formula	system	functional	remark	cumulative average reaction energy up to this coverage, starting from zero [eV]	coverage-averaged reaction energy, 6.3 nm⁻² → this coverage [eV]
initially bare Al(100), after adsorbing 9.4 N per nm²	reaction 1/2 N2(g) → N(surface), 1.27 nm² cell	r²SCAN+rVV10	this method missed its lab check; a rebuilt layer, which a real surface needn't reach	-2.09	-2.34